First-principles data

## ordered GeSe0.25S0.75 (space group Pm, monoclinic)
r2SCAN + spin-orbit coupling results
remark: The undoped crystal's own electrons and holes change the coefficient by 10 μV/K or more up to 10¹⁹ per cm³ at 900 K, and the second set's often at heavier doping and lower temperature too. Those values hang on the gap, and on giving electrons and holes the same relaxation time. r2SCAN usually makes a gap too narrow. HSE06 gives these bands a gap of 1.05 eV
Seebeck coefficient S of the undoped material at 600 K along the principal axis of lowest conductivity: 13 μV K⁻¹

## NiPd3S4 (space group P4_2/m, tetragonal)
HSE06 + spin-orbit coupling results
intrinsic a-axis thermopower at 600 K: -425 μV K⁻¹
intrinsic a-axis thermopower at 900 K: -405 μV K⁻¹
undoped thermopower at 600 K with ∇T along c: 269 μV K⁻¹
undoped thermopower at 900 K with ∇T along c: -61 μV K⁻¹

## WMo2Te4Se2 (space group P3m1)
r2SCAN + spin-orbit coupling results
remark: The undoped crystal's own electrons and holes change the coefficient by 10 μV/K or more up to 10¹⁹ per cm³ at 600 K and up to 10²⁰ at 900 K, and the second set's often at heavier doping and lower temperature too. Those values, of which some even have their sign reversed, hang on the gap, and on giving electrons and holes the same relaxation time. r2SCAN usually makes a gap too narrow. HSE06 gives these bands a gap of 0.71 eV
undoped thermopower at 300 K with ∇T along c: 969 μV K⁻¹
undoped thermopower at 900 K with ∇T along c: -523 μV K⁻¹

## Ba2SrGa2As4 (space group C2/m, monoclinic)
r2SCAN + spin-orbit coupling results
remark: The undoped crystal's own electrons and holes change the coefficient by 10 μV/K or more up to 10¹⁸ per cm³ at 300 K, up to 10¹⁹ at 600 K and up to 10²⁰ at 900 K, and the second set's often at heavier doping and lower temperature too. Those values hang on the gap, and on giving electrons and holes the same relaxation time. r2SCAN usually makes a gap too narrow. HSE06 gives these bands a gap of 0.44 eV
intrinsic S at 300 K: -149 μV K⁻¹

## Sc2TeSe2 (space group Immm, orthorhombic)
HSE06 + spin-orbit coupling results
b-axis Seebeck coefficient αb (undoped, T = 600 K): -134 μV K⁻¹

## CuPS3 (space group P42/mnm)
r2SCAN + spin-orbit coupling results
remark: The undoped crystal's own electrons and holes change the coefficient by 10 μV/K or more up to 10¹⁸ per cm³ at 900 K, and the second set's often at heavier doping and lower temperature too. Those values hang on the gap, and on giving electrons and holes the same relaxation time. r2SCAN usually makes a gap too narrow
intrinsic a-axis thermopower at 600 K: 299 μV K⁻¹
undoped thermopower at 900 K with ∇T along c: -154 μV K⁻¹

## YBiSe3 (space group P2_1/m, monoclinic)
r2SCAN + spin-orbit coupling results
remark: The undoped crystal's own electrons and holes change the coefficient by 10 μV/K or more up to 10¹⁸ per cm³ at 900 K, and the second set's often at heavier doping and lower temperature too. Those values hang on the gap, and on giving electrons and holes the same relaxation time. r2SCAN usually makes a gap too narrow. HSE06 gives these bands a gap of 1.04 eV
intrinsic thermopower along the second most conductive direction at 900 K: 1 μV K⁻¹

## ordered Bi2Te1.5S1.5 (space group R3m, rhombohedral)
r2SCAN + spin-orbit coupling results
remark: The undoped crystal's own electrons and holes change the coefficient by 10 μV/K or more up to 10¹⁹ per cm³ at 300 K, up to 10²⁰ at 600 K and up to 10²⁰ at 900 K, and the second set's often at heavier doping and lower temperature too. Those values, of which some even have their sign reversed, hang on the gap, and on giving electrons and holes the same relaxation time. r2SCAN usually makes a gap too narrow. HSE06 gives these bands a gap of 0.03 eV
intrinsic S at 600 K: 10 μV K⁻¹
intrinsic S at 900 K: -5 μV K⁻¹

## BPSe4 (space group I-4, tetragonal)
HSE06 + spin-orbit coupling results
undoped thermopower at 900 K with ∇T along c: 138 μV K⁻¹

## tetragonal BiOI (space group P4/nmm, tetragonal)
HSE06 + spin-orbit coupling results
intrinsic a-axis thermopower at 900 K: -577 μV K⁻¹
undoped thermopower at 900 K with ∇T along c: 592 μV K⁻¹

## AgCuHgSiS4 (space group I-4)
HSE06 + spin-orbit coupling results
intrinsic a-axis thermopower at 900 K: -579 μV K⁻¹
undoped thermopower at 900 K with ∇T along c: -518 μV K⁻¹

## Ti2Pt2InSb (space group I-42d, tetragonal)
HSE06 + spin-orbit coupling results
intrinsic S at 600 K: -42 μV K⁻¹
intrinsic S at 900 K: -53 μV K⁻¹

## Ba3Sn2 (space group P43212)
r2SCAN + spin-orbit coupling results
remark: The undoped crystal's own electrons and holes change the coefficient by 10 μV/K or more up to 10¹⁹ per cm³ at 600 K and up to 10²⁰ at 900 K, and the second set's often at heavier doping and lower temperature too. Those values, of which some even have their sign reversed, hang on the gap, and on giving electrons and holes the same relaxation time. r2SCAN usually makes a gap too narrow. HSE06 gives these bands a gap of 0.71 eV
intrinsic a-axis thermopower at 600 K: -167 μV K⁻¹
undoped thermopower at 600 K with ∇T along c: -106 μV K⁻¹
undoped thermopower at 900 K with ∇T along c: -96 μV K⁻¹

## HgGeSe (space group P3m1)
HSE06 + spin-orbit coupling results
intrinsic S at 300 K: -54 μV K⁻¹

## Ca4Bi2O (space group I4/mmm, tetragonal)
HSE06 + spin-orbit coupling results
intrinsic S at 600 K: 6 μV K⁻¹

## Sr3Sc2Bi4 (space group C2/m, monoclinic)
r2SCAN + spin-orbit coupling results
remark: The undoped crystal's own electrons and holes change the coefficient by 10 μV/K or more up to 10¹⁸ per cm³ at 300 K, up to 10²⁰ at 600 K and up to 10²⁰ at 900 K, and the second set's often at heavier doping and lower temperature too. Those values hang on the gap, and on giving electrons and holes the same relaxation time. r2SCAN usually makes a gap too narrow
Seebeck coefficient S of the undoped material at 300 K along the principal axis of lowest conductivity: 6 μV K⁻¹
Seebeck coefficient S of the undoped material at 600 K along the principal axis of lowest conductivity: -5 μV K⁻¹